The (110) facet of tetragonal Ta5Mn4Fe (P4/mmm) (slab thickness = 6.4 Å) was studied in r2SCAN, where its magnetization M equals 0.6 μB/atom. Within PBEsol, tetragonal ScNb2Si2 (P4/mbm) is found to have a bulk modulus B of 168 GPa. The (0001) facet of trigonal Pt2In3 (P-3m1) (slab thickness = 5.5 Å) was studied in r2SCAN, where its surface energy γ equals 1.0 J/m2. monoclinic BiSb3V4O16 (P2) was studied in MACE-MPA-0 (machine-learned potential) (remark: doubtful: the cell and its end members may not have kept one structure), where its mixing energy relative to BiVO4 and SbVO4 in the Pbcn structure equals -0.475 meV atom⁻¹. Within PBEsol, neutral v_Ga in triclinic MgAu8Ga2 (P-1) (33-atom cell, chemical potentials of the pure elements) is found to have an E_form of 0.8 eV. Within PBEsol, tetragonal Ti2MnFePt2Ga2 (P-4m2) is found to have a lattice constant a of 4.241 Å and a unit-cell parameter c of 6.000 Å. Neutral v_As (site 1 of 3) in orthorhombic Ga7As5Sb2 (Imm2) (28 atoms/cell) was studied in MS1 (remark: doubtful), where its total spin moment per cell equals 0.120 μB and its maximum spin magnetic moment on a single atom equals 0.017 μB. Within r2SCAN, neutral H_i in tetragonal Au2Al (I41/amd) (supercell of 30 atoms, under gold-rich conditions) is found to have an E_form of 0.9 eV. tetragonal V3Ni2 (I4/mmm) was studied in r2SCAN, where its average DOS within approximately ±0.2 eV of the Fermi level equals 0.889 states/eV per atom. A film with its surfaces parallel to the (010) planes of AuAsTe (thickness: approx. 8 Å, indexing: ordered cell, substitution: Bi for outermost As) was studied in rVV10, where its workfunction equals 4.4 eV. tetragonal Co4NiSi5 (P4/m) was studied in PBEsol, where its average DOS within approximately ±0.4 eV of the Fermi level equals 0.571 states/eV per atom, its electron spin polarization in an energy window around EF equals -3.26 % and its maximum spin magnetic moment on a single atom equals 0.132 μB. The (010) facet of monoclinic PdAuAg4 (C2/m) (slab thickness = 8.1 Å) was studied in HSE06 (remark: doubtful: it includes the strain energy of another functional's geometry), where its surface energy γ equals 1.0 J/m2.